| Compound | Symmetry | System | Method | Remark | Result |
|---|---|---|---|---|---|
| three-coordinated Si dangling-bond site (all three neighbours O) near the interface of SiO2 on a Si(001) substrate, interface model 2 | - | 2.6 Å into the amorphous SiO2 from interface 1, total charge 0, reaction: Si• + H2 → Si-H + H | LC-ωPBE | one path at one site in one model; the products have a lower arrangement; the same calculation in HSE06 missed its lab check | EFS relative to neutral DB + H2(g) 0.38 eV |
| non-crystalline In-Zn oxide of metal composition In:Zn = 1:1 | - | O atom (bonded to 1 In and 3 Zn; 3.14 Å from the defect) at interstitial H (charge +1; as a hydroxyl; nearest metals Zn at 2.3 Å, Zn at 2.5 Å, In at 2.6 Å, Zn at 2.9 Å and In at 2.9 Å) | HSE06 on r²SCAN geometries | such values missed their lab check; a learned potential made the glass | ¹⁷O quadrupole coupling constant (C_Q) -1.94 MHz |
| Nb (niobium) | Im-3m, cubic | free-standing 0.23 nm thick (110) film, thickness 1 ML, temperature 300 K, current direction [1-1-1] | RPBE on rescaled r²SCAN geometries | not checked against measurements | ballistic conductance per unit width for a Fermi level shift of -0.2 eV 6.80 G₀/nm; ballistic conductance per unit width for a Fermi level shift of -0.1 eV 7.10 G₀/nm; ballistic conductance per unit width for a Fermi level shift of +0.1 eV 7.78 G₀/nm; ballistic conductance per unit width for a Fermi level shift of +0.2 eV 8.01 G₀/nm |
| (Lu, Nb) co-doped monoclinic HfO2 (P21/c) with 3.12% Lu and 3.12% Nb on the cation sites | - | zero stress, one Hf30LuNbO64 special quasirandom structure (SQS) | DFT (PBEsol) | not checked against measurements | calculated band gap Eg (counting any defect levels) 2.99 eV |
| P2O5-SiO2 glass with an atomic ratio Si:P of 8:1 (model composition Si32P4O74) | - | reaction Si-O + H2 → Si-H + H-O of one molecule with one Si-O bond, single 1.63 Å bond picked for low TS energy, attacked Si 4-fold coordinated by O, leaving O 2-fold coordinated by Si, bond angle at that O 132° | r²SCAN+rVV10 | barely checked against measurements; the glass is a bond-switching model; probably about 0.2 eV too low, to judge by coupled cluster on molecules | TS energy (relative to the isolated molecule and bare glass) 2.09 eV; ETS − E(lowest state of the molecule beside the bond) 2.24 eV |
| CH2CNCH* dissociation to CH2CNC* + H* at the (111) surface of iridium | - | - | harmonic transition-state theory on RPBE//rev-vdW-DF2 | - | log10(kf/s⁻¹) at 200 °C 5.5; log10(kf/s⁻¹) at 300 °C 6.8; log10(kf/s⁻¹) at 400 °C 7.7; base-10 logarithm of the per-site reverse rate constant in s⁻¹ at 300 °C and unit coverages 8.5 |
| a-InGaZnO (In:Ga:Zn = 2:2:1) | - | In atom (bonded to 6 O; 2.90 Å from the defect) at interstitial H (charge +1; as a hydroxyl; nearest metals Zn at 2.5 Å, Zn at 2.7 Å, Ga at 2.8 Å, In at 2.8 Å and In at 2.9 Å) | DFT (r2SCAN) | not checked against measurements; a learned potential made the glass; without the cell's charged background, about 0.2 eV higher per unit of positive charge; with the core hole its sign may differ | In 1s binding energy shift in the initial-state approximation, relative to the In mean in the pristine film -0.17 eV; initial-state indium 1s core-electron binding energy minus that of the same atom without the defect 0.30 eV |
| gaseous Ta(NtBu)(NH2)3 | - | name: triamido(tert-butylimido)tantalum | PBE0-D3(BJ)//ωB97X-D3(BJ) | not checked against measurements; the ion is at best metastable | adiabatic EA -0.39 eV; negative-ion vertical detachment energy 0.64 eV |
| Ni (nickel) | Fm-3m, cubic | adsorbed atomic S on the (111) surface, unreconstructed vicinal (557) surface, close-packed A-type steps (square microfacet), terrace width 12.0 Å, one S per 7.3 Å of step length, S at a mid-terrace fcc hollow site, bound to 3 terrace Ni atoms | r²SCAN+rVV10 on rescaled PBEsol geometries | - | S magnetic moment 0.1 Bohr magnetons |
| H2 adsorbed on Si-terminated HfSi(210) (axes b < c < a) | - | - | RPBE//rev-vdW-DF2 | the same calculation in rev-vdW-DF2 missed its lab check on binding energies | adsorption Gibbs free energy ΔG_ads(T, p) at T = 200 °C and p = 10 Pa, harmonic approximation 0.79 eV; adsorption Gibbs free energy ΔG_ads(T, p) at T = 300 °C and p = 10 Pa, harmonic approximation 0.98 eV; adsorption Gibbs free energy ΔG_ads(T, p) at T = 400 °C and p = 10 Pa, harmonic approximation 1.17 eV |
| porous organosilicate glass (SiCOH) with two methyl groups to three Si (modelled as Si27C18O45H54) | - | reaction Si-O + NH3 → Si-NH2 + H-O of one molecule with one Si-O bond, at one 1.63 Å bond picked for a low product, with the attacked Si bonded to 3 O and 1 C, and the leaving O to 2 Si at an angle of 138° to the bond | r²SCAN+rVV10 | barely checked against measurements; the glass is a bond-switching model; probably about 0.2 eV too low, to judge by coupled cluster on molecules | TS energy (relative to the isolated molecule and bare glass) 1.33 eV; ETS − E(lowest state of the molecule beside the bond) 1.69 eV |
| Al3Sc (scandium trialuminide) | Pm-3m, cubic | free-standing 0.61 nm thick (100) film, 3-atomic-layer slab, Al termination on both surfaces, ordered H overlayer adsorbed on the upper one at a coverage of 6 atoms/nm² | RPBE on rescaled r²SCAN geometries | - | DOS(EF) normalised by the number of atoms in the conductor 0.520 states/(eV atom) |
| dissociative electron attachment to gas-phase GaCl3(THF) yielding Cl and GaCl2(THF)⁻ as a loosely bound ion–neutral complex | - | thf: tetrahydrofuran | PBE0-D3(BJ)//ωB97X-D3(BJ) | not checked against measurements | Eth (thermochemical, 0 K) 1.90 eV |
| 180° wall with an (010) wall plane in the polar o-phase (Pca2_1) of Zr0.929Ti0.071O2 | - | tetragonal pattern flipped at the wall, polar layers unshifted, local structure as in the Pbca phase, one random solid-solution snapshot, N = 168 sites | r²SCAN on r²SCAN+rVV10 geometries | not checked against measurements | domain-wall energy 1 mJ/m²; mean barrier for the wall to move one step, held flat (with oxygen crossing the cation plane) 200 mJ/m² |
| transition state of the gas-phase ligand exchange SiH3N(CH3)2 + Al(CH3)3 → SiH2(CH3)(N(CH3)2) + AlH(CH3)2 | - | singlet reaction channel | ωB97X-D3(BJ) | - | r_Al–H (forming bond) 1.69 Å; Mayer bond order of the forming Al-H bond 0.40 |
| Ta2N (ditantalum nitride) | P-31m, trigonal | Co interstitial migration | DFT (r2SCAN) | - | net atomic charge of Co from Bader analysis, lowest-energy state -1.21 e; magnetic moment of the cobalt atom in the minimum-energy configuration 0.0 Bohr magnetons; relaxation volume in the lowest-energy state 10.7 Å³; shortest Co-Ta distance in the lowest-energy state 2.30 Å; shortest Co-N distance in the lowest-energy state 2.57 Å |
| amorphous HfO2 with 6.7 OH per nm² | - | HfCl4 adsorbed on a full inhibitor layer of pyrrole (bound by pyrrole + OH* → C4H4N* + H2O; 3.3 per nm²), 1.19 nm² cell | HSE06-D3(BJ)//r²SCAN+rVV10 | not checked against measurements; one patch of a glass that a learned potential made | E_ads of the molecule (negative = bound) -1.09 eV |
| Co-substituted polar orthorhombic HfO2 with Co on 6.25% of cation sites and 3.12% of the O sites vacant to compensate it | - | unstressed, one Hf30Co2O62 SQS, uniform polarization inversion, SA-type oxygen displacement across the cation planes, Pbcm structure on the path | HSE06 on r²SCAN+rVV10 geometries | not checked against measurements | polarization reversal barrier 173.7 meV per formula unit |
| a-InGaZnO (In:Ga:Zn = 1:1:2) | - | O atom (neighbours Ga at 1.89 Å (which has 3 O), Zn at 1.98 Å (4 O), Zn at 2.07 Å (4 O), In at 2.27 Å (6 O); 2.43 Å from the defect) at an O vacancy (charge 0; the missing O was bonded to 2 Ga and 1 Zn; nearest metals Ga at 1.4 Å, Ga at 1.4 Å, Zn at 2.1 Å, In at 3.1 Å and Zn at 3.2 Å), 1 eV broadening, energies calibrated against the measured ZnO peak | r²SCAN with half a core hole | not checked against measurements; a learned potential made the glass | absolute height of the 1st of 3 peaks in the oxygen K-edge absorption spectrum 1.00 Mb; O K-edge absorption cross section at the 2nd of 3 peaks 0.99 Mb; O K-edge XAS peak height (absolute cross section, 3rd of 3 peaks) 0.57 Mb |
| monoclinic ZrO2(-111), hydroxylated (4.5 bridging OH per nm²) | - | reaction O-H* + Hf(NMe2)4 → O-Hf(NMe2)3* + HNMe2 (Hf(NMe2)4 = tetrakis(dimethylamido)hafnium), supercell area 1.33 nm², p_gas = 10 Pa | transition-state theory on r²SCAN+rVV10 | this method missed its lab check on sticking probabilities; includes a rearrangement of the surface | kB T² d ln k/dT for the reaction from the adsorbed state at 250 °C 0.45 eV; log10 of the frequency factor for reaction of the adsorbed molecule in s⁻¹ at 250 °C 13.2; decadic logarithm of the rate coefficient in s⁻¹ for reaction out of the adsorbed state at 250 °C 8.9 |
| chlorine substituting for oxygen in amorphous indium gallium zinc oxide (In:Ga:Zn = 3:1:1) | - | O site, original bond lengths 1.83 Å (Ga), 2.07 Å (In), 2.20 Å (In), Fermi energy at the CBM, relative to ½Cl2 and ½O2 | HISS | a learned potential made the glass; not checked against measurements; one site in one model; includes a lasting rearrangement of the glass | defect formation energy, q = -1 3.25 eV |
| O atom loss from gaseous LuOF to form LuF | - | - | ωB97M-V//ωB97X-D3(BJ) | not checked against measurements | BDE at 0 K 4.95 eV |
| gas-phase dissociative ionization e⁻ + SiH2(NHMe2) → SiH2 + HNMe2⁺ + 2 e⁻ | - | - | r²SCAN-D4//ωB97X-D3(BJ) | not checked against measurements | Eth (thermochemical, 0 K) 9.47 eV |
| wurtzite gallium nitride | - | F-P pair (F_i–P_N), charge -1, atom: F with 3 Ga at 1.95 to 2.13 Å, 5 N at 2.34 to 2.47 Å and 1 P at 2.37 Å, part of the defect | DFT (r2SCAN) | - | net Bader charge on F in the ground state -0.84 e |